{"compound": "W3Mo2Ni", "space_group": "Amm2", "system": "(010) surface, 8.1 Å film", "method": "r2SCAN meta-GGA", "calculated band gap [eV]": 0.00}